hexagonal WVSb2 (P-6m2); PBEsol (remark: doubtful: it includes the strain energy of another functional's geometry); enthalpy of formation: 0.30 eV atom⁻¹
tetragonal BaO (P4/nmm), at the lattice parameters of PbO; HSE06; calculated energy gap: 3.32 eV; vs expt.: unstrained BaO (rocksalt, Fm-3m): band gap = 4.0 eV
orthorhombic ordered PbZr0.5Ti0.5O3 (Pmm2); PBE; lattice constant a: 4.022 angstrom; cell length b: 7.965 angstrom; theoretical density: 7.479 g cm⁻³; average distance from each atom to its closest neighbor: 2.039 angstrom
InGa2Al3Sb6 (P31m); PBE; enthalpy of formation: -0.15 eV atom⁻¹
tetragonal ordered MgSe0.4Te0.6 (I-4m2); PBE (remark: doubtful: it includes the strain energy of another functional's geometry); enthalpy of formation: -1.01 eV atom⁻¹
In5NAs4 (R3m); PBE; volume: 26.7 Å^3/atom
monoclinic ordered ZrSi0.75Ge0.25 (P2/m); PBE; enthalpy of formation: -0.58 eV atom⁻¹
monoclinic ordered TiS0.25Se0.25Te1.5 (Pm); r2SCAN+rVV10; calculated energy gap: 0.00 eV
GaVS2Se2 (Pm), +2.4% shear strain between [001] and [010]; LDA; net spin moment: 0.00 μB/atom
tetragonal MnFe (P4/mmm), [001] axis strained by +2.4%, remaining dimensions unchanged; MACE-MPA-0 (machine-learned potential); wavenumber of the lowest-lying optical phonon at the Brillouin zone centre (negative if imaginary): 69.67 cm⁻¹
orthorhombic YTaO4 (Pmn21); SevenNet-l3i5 (machine-learned potential); wavenumber of the lowest-lying optical phonon at the Brillouin zone centre (negative if imaginary): 21.62 cm⁻¹
hexagonal CuSe; r²SCAN; enthalpy of formation: -0.19 eV atom⁻¹; vs expt.: formation enthalpy = -39.5 kJ/mol (α, 298.15 K, direct synthesis calorimetry)
hexagonal V4InC3 (P63/mmc); PW91; density of electronic states g(E) within roughly 0.4 eV on either side of the Fermi level: 0.464 states/eV per atom
cubic CSiO4 (F-43m); MACE-MPA-0+D3(BJ) (machine-learned potential); volume: 13.4 Å^3/atom
orthorhombic ordered Sn0.5Ge0.5 (Fmmm), strained +1.5% in shear between [010] and [100]; PET-OMAD-S (machine-learned potential); wavenumber of the lowest-lying optical phonon at the Brillouin zone centre (negative if imaginary): 42.65 cm⁻¹
SrCaPCl (P4/mmm); PBE (remark: doubtful: it includes the strain energy of another functional's geometry); enthalpy of formation: -1.60 eV atom⁻¹